First-principles data

reaction Al(C2H5)3* → Al(C2H5)2* + C2H5* on Al-terminated RuAl(100) precovered with 1.9 dmbd per nm², 1.61 nm² cell, dmbd: 2,3-dimethylbutadiene / r2SCAN+rVV10//rev-vdW-DF2 (remark: the same calculation in rev-vdW-DF2 missed its lab check on clean surfaces' barriers; the layer rearranges into a higher form than its reference, and a lower one may exist) / activation barrier from the adsorbed reactant: 1.70 eV / energy of the transition state relative to the gas-phase reactant: 0.51 eV
elementary step Mo(CH₂CHCH₂)₄* → Mo(CH₂CHCH₂)₃(CH₂CHCH)* + H* on H-covered Mo(110) with 11.4 preadsorbed H atoms per nm², 1.75 nm² cell / RPBE//rev-vdW-DF2 (remark: the reactant is unbound in this method, so this means little) / activation barrier from the adsorbed reactant: 0.38 eV